GGA-PBEsol predicts that the band of the O-H stretch of weakly hydrogen-bonded OH bonded to Ga (one mode per cell) at the reacting site before the step O-H* + TiCl4 → O-TiCl3* + HCl on a-InGaZnO4 with 6.9 surface OH sites per nm² (cell area 1.2 nm²) (remark: not checked against measurements; one small patch, and a learned potential made the glass; rough, from few k-points) has an infrared intensity per cell, sum of the two in-plane polarizations of 420 km/mol.
r2SCAN+rVV10 gives HCl-covered rutile GeO2(110) (8.4 HCl/nm², initially bare) (1.07 nm² surface cell) (remark: sensitive to the slab's thickness) a mean Bader charge of added Cl bonded to 1 Ge of -0.56 e and a r(Cl-Ge), average bond length for added Cl atoms bonded to 1 Ge of 2.229 Å.
harmonic transition-state theory on rev-vdW-DF2 gives SiH(CH3)3* → Si(CH3)3* + H* on Ir(111) precovered with 7.8 Cl/nm² (surface cell area 1.03 nm²) (remark: this method missed its lab check on clean surfaces' barriers; the search may have missed a lower arrangement of the layer; may be too fast, as any rise to the separated fragments isn't counted) a log10 of the rate constant of the forward reaction in s⁻¹ at 200 °C of 6.4, a log10 of the rate constant of the forward reaction in s⁻¹ at 300 °C of 7.1 and a log10 of the rate constant of the forward reaction in s⁻¹ at 400 °C of 7.5.
harmonic transition-state theory on rev-vdW-DF2 predicts that the surface reaction NiCl2(ads) → NiCl(ads) + Cl(ads) on NiAl(110) (Al/Ni termination, Al precoverage 12.8 nm⁻²) (surface cell area 0.94 nm²) (remark: this method missed its lab check on clean surfaces' barriers; the surface itself rearranges) has a common logarithm of the rate constant of the back reaction in s⁻¹ per site, at 300 °C and unit coverages of 7.7.